Computed values

[r²SCAN] Sc3FeC3 (Cmcm, orthorhombic), neutral missing Sc atom (site 1 of 2), supercell of 28 atoms: mean density of states in a window of roughly ±0.4 eV centred on EF = 0.417 states/eV per atom, electron spin polarization in an energy window around EF = 7.13 %, total spin moment per cell = 5.695 μ_B, maximum spin magnetic moment on a single atom = 1.251 μ_B
[optB88-vdW] Ca2Pt2GaSn3 (Cm, monoclinic), neutral Ga-on-Pt antisite (next to 3 Ca, 2 Ga and 4 Sn), supercell of 32 atoms: mean density of states in a window of roughly ±0.4 eV centred on EF = 0.334 states/eV per atom
[r²SCAN] chalcopyrite cadmium tin arsenide, Y-on-Cd substitution, 1 in every 8 substituted: lattice parameter a = 6.199 Å, lattice constant c = 12.08 Å, doped-site bond distance d_avg, averaged over the 4 nearest neighbours = 2.784 Å, atomic volume change ΔΩ/Ω0 = 2.142 %
[r²SCAN] Heusler FeCo2Ge, Sn-on-Ge substitution, 1 in every 8 substituted: mean density of states in a window of roughly ±0.4 eV centred on EF = 0.248 states/eV per atom, electron spin polarization in an energy window around EF = 20.02 %, total spin moment per cell = 48 μ_B, maximum spin magnetic moment on a single atom = 3.159 μ_B
[r²SCAN] SrPdAuSn2 (Cmme, orthorhombic): mean density of states in a window of roughly ±0.4 eV centred on EF = 0.402 states/eV per atom
[DFT-LDA] Y2Pt2Bi (P4/mbm, tetragonal) (remark: doubtful: it includes the strain energy of another functional's geometry): enthalpy of formation = -1.09 eV atom⁻¹
[HSE] SrVSi2O7 (P21/m), In substituting for V, 1 in 4 (remark: doubtful): calculated widest DOS gap near the Fermi level EF = 1.125 eV
[HSE] CaAgAuSiS4 (C2, monoclinic): median ħω of optical transitions = 6.642 eV
[r²SCAN] CdZn3S3Se (Amm2), N substituting for S (next to 4 Zn), 1 in 12: lattice parameter a = 3.826 Å, lattice parameter b = 7.890 Å, lattice constant c = 11.12 Å, doped-site bond distance d_avg, averaged over the 4 nearest neighbours = 1.976 Å, atomic volume change ΔΩ/Ω0 = -3.408 %
[GGA-PBEsol] CsSrTeF (P4/nmm, tetragonal): bulk modulus K = 28 GPa
[vdW-DF2] HfRe2S3Se2Te (Cm, monoclinic): reciprocal of the direction-averaged inverse hole effective mass = 1.575 m_0
[PBEsol+U] NbVO5(1 0 0) surface (P4/nmm, tetragonal), film thickness 10.2 Å: VBM depth below vacuum = 7.21 eV
[HSEsol] FeNb2O6 (iron(II) niobate) (C2/m, monoclinic), (0 1 0) slab, film thickness 5.6 Å: magnetization M = 0.44 Bohr magnetons per atom
[HISS] Hf2TaSSe5, two-dimensional structure: WF = 4.97 eV
[GGA-PBEsol] Ni3AuBi8(0001) surface (R-3, rhombohedral), film thickness 7.5 Å (remark: doubtful: the cells may differ in a second way, such as a distortion that only some of them made, so their differences needn't come from the stated change): WF = 4.21 eV
[MS1] Sc4GaC2Sb (P-6m2, hexagonal), neutral missing C atom, supercell of 32 atoms: mean density of states in a window of roughly ±0.4 eV centred on EF = 0.398 states/eV per atom
[PBEsol+DMFT] Fe2Cu4Al5In3 (C2): max. long-lived d moment (PM state) = 1.159 μ_B, largest instantaneous d-shell magnetic moment = 1.913 μ_B, quasi-particle mass in units of the bare band mass = 2.389
[GGA-PBEsol] Sc3Cu7Zn2 (R-3m, rhombohedral): elastic stiffness constant C33 = 211.2 GPa, elastic stiffness constant C44 = 46.45 GPa, polycrystalline Poisson's ratio ν (Hill average) = 0.325
[WC] Pt3AuZn4(1 1 0) surface (P4/mmm, tetragonal), film thickness 4.0 Å (remark: doubtful: it includes the strain energy of another functional's geometry): surface formation energy = 2.00 J/m^2
[r2SCAN+SOC] NiCu2Zn3 (P-3m1, trigonal), Ag-on-Cu substitution (site 3 of 3), 1 in every 12 substituted: ΔE_sub = 0.46 eV
[HSE] ullmannite-type IrBiTe(0 0 1) surface, film thickness 16.3 Å: electron affinity (EA) = 4.37 eV
[r2SCAN+rVV10] Ti2Ni (Fd-3m, cubic), Lu-on-Ti substitution (14-fold site), 1 in every 16 substituted: mean density of states in a window of roughly ±0.4 eV centred on EF = 1.269 states/eV per atom
[r2SCAN+D3(BJ)] ScAgGa(10-10) surface (P-62m, hexagonal), film thickness 6.4 Å: mean density of states in a window of roughly ±0.2 eV centred on EF = 0.849 states/eV per atom
[r2SCAN+rVV10] TiCr2TeS5 (Cm) (remark: doubtful: it includes the strain energy of another functional's geometry): enthalpy of mixing ΔH_mix from the C2/m end members TiCr2Te6 and TiCr2S6 = -28.37 meV atom⁻¹
[r²SCAN] Mo5Ir4Rh(1 1 0) surface (P4/mmm, tetragonal), film thickness 5.8 Å: mean density of states in a window of roughly ±0.2 eV centred on EF = 1.022 states/eV per atom
[TM] Mg3Rh3Bi (R-3m, rhombohedral), Au-on-Bi substitution, 1 in every 4 substituted (remark: doubtful: it includes the strain energy of another functional's geometry): ΔE_sub = 0.03 eV
[r²SCAN] RuPt2NiAl4 (I4/mmm), neutral Ni-on-Ru antisite, 32-atom cell: mean radial shift ⟨Δr⟩ of the defect's first neighbours (negative if inward) = 0.001 Å, maximum atomic displacement in the host lattice = 0.116 Å
[rVV10] RhCo3Sb12 (R-3, rhombohedral), Bi-on-Sb substitution (next to 1 Co, 1 Rh and 2 Sb), 1 in every 24 substituted: calculated highest occupied to lowest unoccupied eigenvalue gap = 0.025 eV
[r²SCAN] FeCuGe4 (Fmmm, orthorhombic), Mo-on-Fe substitution, 1 in every 4 substituted: lattice parameter a = 8.475 Å, lattice parameter b = 8.454 Å, lattice constant c = 10.15 Å, doped-site bond distance d_avg, averaged over the 10 nearest neighbours = 2.601 Å, atomic volume change ΔΩ/Ω0 = 3.629 %
[vdW-DF3-opt1] Ag2Cu7 (I4/mmm), (101) surface, 10.9 Å film: mean density of states in a window of roughly ±0.2 eV centred on EF = 0.299 states/eV per atom
[GGA-PBEsol] Ti2Ge (P4/nmm, tetragonal): mean density of states in a window of roughly ±0.2 eV centred on EF = 0.873 states/eV per atom
[GGA-PBEsol] ZrCoBC(1 0 0) surface (P4/nmm, tetragonal), film thickness 5.0 Å: WF = 4.37 eV